Simulation summary

According to LDA, Cu₂Pt (C2/m, monoclinic) has a volume per atom of 12.3 Å³ per atom.

According to PBEsol+DMFT, NbTiSr₂O₆ (I4/m, tetragonal) (+3% uniaxial strain along [110], other dimensions held) has a largest long-lived d-shell local moment in the paramagnetic state of 0.163 μ_B, a maximum short-time (τ = 0) d-shell moment of 1.432 μ_B and a quasiparticle mass enhancement 1/Z of 1.253.

At the r2SCAN level, AlIrTa (I4mm, tetragonal) shows an ab-plane electron-phonon resistivity at 300 K of 34.71 uOhm cm, a c-axis electron-phonon resistivity at 300 K of 20.73 uOhm cm, an electron-phonon coupling parameter of 0.550 and an average distance an electron travels between collisions at 300 K of 5.270 nm.

According to rVV10, 1T-germanium(II) iodide (+1.5% biaxial strain in the (0001) plane, other dimensions held) has a lowest zone-centre optic mode frequency (negative when imaginary) of 53.73 cm⁻¹.

According to PBEsol, ordered GaP₀.₄As₀.₂Sb₀.₄ (I-4m2, tetragonal) has a volume per atom of 23.8 Å³ per atom.

At the PET-OMat-S (machine-learned potential) level, ordered PbS₀.₈Se₀.₂ (C2/m, monoclinic) (on the lattice of Ca5S4Se) shows a lowest zone-centre optic mode frequency (negative when imaginary) of 48.60 cm⁻¹.

At the BEEF-vdW level, PbSn₃Si₂ (Imm2, orthorhombic) (+2.4% biaxial strain in the (100) plane) shows a D(E) averaged from about 0.2 eV below to about 0.2 eV above EF of 0.187 states/eV per atom, an energy relative to the unstrained structure of 7.115 meV/atom and an average in-plane stress (σxx + σyy)/2 (tensile > 0) of 1.358 GPa.

At the HSE06 level, Hf2Pb (Cmcm) shows a computed band gap Eg of 0.00 eV.